Computed values

crystal	space group	system	method	result
Mn<sub>2</sub>Co<sub>2</sub>Ga	R-3m	-	DFT (r2SCAN)	density ρ 8.03 g/cm3; atomization energy per atom 3.93 eV per atom; density of states at the Fermi level 0.582 per eV per atom
YV<sub>6</sub>Sn<sub>4</sub>	R-3m	ISPIN = 1	DFT (r2SCAN)	density ρ 7.42 g/cm3; atomization energy per atom 4.35 eV per atom; density of states at the Fermi level 0.625 per eV per atom
RbK2Ag2Au5	Cmmm	-	DFT (r2SCAN)	density ρ 8.29 g/cm3; E<sub>compound</sub> − E<sub>competing</sub> phases 37 meV atom⁻¹; atomization energy per atom 2.77 eV per atom; density of states at the Fermi level 0.18 per eV per atom
KVF<sub>3</sub> (potassium vanadium trifluoride)	R-3m	-	r²SCAN+U	total magnetic moment per atom 0.00 μB per atom
CsNbCl<sub>6</sub> (cesium hexachloroniobate(V))	F-43m	start: r²SCAN	GW (G0W0 from r²SCAN)	theoretical energy gap 4.59 eV
Cs3BO3	P-1	no spin	DFT (PBE)	average volume per atom 26.3 Å³ per atom
TlBi<sub>2</sub>InTe<sub>4</sub>	R-3m	-	r²SCAN+rVV10	density ρ 7.65 g/cm3; E<sub>compound</sub> − E<sub>competing</sub> phases 36 meV atom⁻¹; atomization energy per atom 2.83 eV per atom
Li<sub>3</sub>Co<sub>4</sub>O<sub>8</sub>	R-3m	-	r²SCAN+U	theoretical energy gap 1.56 eV
Au2Sb3	R-3m	-	r²SCAN+rVV10	G 24 GPa; Young's modulus E 66 GPa
MgNi<sub>2</sub>B<sub>2</sub>	Cmmm	-	DFT (r2SCAN)	total magnetic moment per atom 0.00 μB per atom
Ag2HfTe3	C2/m	-	r²SCAN+rVV10	total magnetic moment per atom 0.00 μB per atom
YScSi<sub>2</sub>O<sub>7</sub>	C2	-	hybrid DFT (HSE06)	theoretical energy gap 6.68 eV
Mn<sub>11</sub>SiO<sub>24</sub>	Cmmm	-	r²SCAN+U	density ρ 5.14 g/cm3; E<sub>compound</sub> − E<sub>competing</sub> phases 14 meV atom⁻¹
Hf<sub>3</sub>Ta<sub>2</sub>Pt<sub>3</sub>	P6<sub>3</sub>/mcm	-	DFT (PBE)	total magnetic moment per atom 0.00 μB per atom
Tl2HgTe4	I-42d	no spin	r²SCAN+rVV10	average volume per atom 38.5 Å³ per atom
KHg<sub>4</sub>	I4/mmm	ISPIN = 1	DFT (r2SCAN)	density ρ 9.08 g/cm3; atomization energy per atom 0.74 eV per atom; density of states at the Fermi level 0.42 per eV per atom